{"formula": "Lu2Pd2In", "sg": "P4/mbm", "case": "(100) surface, 3.8 Å film", "xc": "r2SCAN", "calculated VBM–CBM gap [eV]": 0.0}